Relaxed structures from a DFT study of the gas-phase protolysis Pt(acac)2 + (CH3)3CNH2 → Pt((CH3)3CNH)(acac) + Hacac; Hacac: acetylacetone (enol), acac: acetylacetonate

They can include metastable forms and fragments. Learned potentials proposed many of the starting structures.

A free molecule (9 C, 17 H, 1 N, 2 O and 1 Pt atoms, singlet), relaxed in ωB97X-D3(BJ):
30
pbc="F F F"
Pt 0.355 0.46 -0.147
C -3.298 2.113 0.328
H -3.087 3.195 0.312
H -4.304 1.969 0.753
H -3.299 1.748 -0.71
C -2.246 1.361 1.156
C -2.543 -0.137 1.155
H -2.541 -0.529 0.127
H -1.778 -0.682 1.729
H -3.529 -0.332 1.606
C -2.214 1.897 2.594
H -1.988 2.976 2.608
H -3.188 1.748 3.088
H -1.44 1.376 3.179
N -0.928 1.607 0.549
H -0.745 2.608 0.55
C 3.867 -1.864 0.835
H 4.438 -1.034 1.279
H 4.549 -2.521 0.28
H 3.407 -2.425 1.662
C 2.779 -1.298 -0.043
O 1.96 -0.538 0.567
C 2.732 -1.622 -1.404
H 3.496 -2.288 -1.807
C 1.75 -1.128 -2.272
C 1.761 -1.516 -3.73
H 1.845 -0.606 -4.343
H 2.586 -2.199 -3.972
H 0.802 -1.994 -3.982
O 0.8 -0.346 -1.947

An intermediate (14 C, 25 H, 1 N, 4 O and 1 Pt atoms, singlet), relaxed in ωB97X-D3(BJ):
45
pbc="F F F"
Pt 0.46 0.09 -0.119
C 2.661 3.038 0.186
H 3.062 3.403 1.141
H 2.86 3.784 -0.6
H 3.161 2.103 -0.11
C 1.163 2.821 0.299
O 0.541 3.237 1.263
C 0.55 2.042 -0.826
H 1.231 2.001 -1.686
C -0.837 2.38 -1.266
C -1.092 2.274 -2.756
H -0.698 1.319 -3.136
H -2.167 2.356 -2.963
H -0.555 3.083 -3.278
O -1.742 2.687 -0.5
C 3.12 -1.635 -3.015
H 3.509 -2.648 -3.179
H 2.583 -1.299 -3.915
H 3.96 -0.942 -2.857
C 2.189 -1.559 -1.829
O 1.729 -0.39 -1.609
C 1.914 -2.722 -1.093
H 2.399 -3.639 -1.425
C 1.073 -2.817 0.031
C 0.893 -4.157 0.707
H 1.457 -4.958 0.212
H 1.218 -4.076 1.755
H -0.178 -4.414 0.714
O 0.422 -1.866 0.565
C -2.717 -0.564 0.497
H -2.073 -1.329 0.041
H -2.9 0.23 -0.242
H -3.683 -1.025 0.757
C -2.066 0.017 1.753
C -1.7 -1.081 2.752
H -1.243 -0.648 3.657
H -0.995 -1.796 2.307
H -2.608 -1.62 3.063
C -3 1.043 2.408
H -3.925 0.553 2.75
H -3.266 1.838 1.695
H -2.519 1.51 3.283
N -0.818 0.752 1.352
H -0.267 0.936 2.188
H -1.105 1.684 1.028

The reactants' complex (14 C, 25 H, 1 N, 4 O and 1 Pt atoms, singlet), relaxed in ωB97X-D3(BJ):
45
pbc="F F F"
Pt 0.873 0.231 0.542
C -3.397 3.462 -2.263
H -4.26 3.606 -1.599
H -2.999 4.445 -2.562
H -3.712 2.944 -3.182
C -2.312 2.675 -1.542
O -2.452 2.434 -0.337
C -1.2 2.231 -2.365
H -1.309 2.324 -3.448
C -0.038 1.677 -1.871
C 0.972 1.031 -2.787
H 1.035 -0.044 -2.55
H 1.969 1.456 -2.599
H 0.702 1.148 -3.845
O 0.24 1.729 -0.603
C 2.648 -2.672 3.126
H 2.372 -2.206 4.085
H 1.93 -3.486 2.938
H 3.66 -3.088 3.203
C 2.53 -1.645 2.027
O 1.355 -1.164 1.893
C 3.66 -1.306 1.27
H 4.591 -1.817 1.516
C 3.71 -0.357 0.232
C 5.016 -0.096 -0.477
H 5.831 -0.729 -0.102
H 4.881 -0.271 -1.555
H 5.287 0.963 -0.348
O 2.737 0.341 -0.194
C -1.601 -2.091 1.578
H -2.34 -2.887 1.393
H -1.551 -1.918 2.665
H -0.614 -2.439 1.246
C -2.018 -0.823 0.836
C -1.976 -1.042 -0.677
H -2.711 -1.81 -0.963
H -2.209 -0.114 -1.216
H -0.976 -1.38 -0.989
C -3.419 -0.377 1.275
H -3.704 0.558 0.77
H -4.16 -1.153 1.03
H -3.454 -0.211 2.365
N -1.067 0.287 1.174
H -1.093 0.435 2.18
H -1.425 1.15 0.728
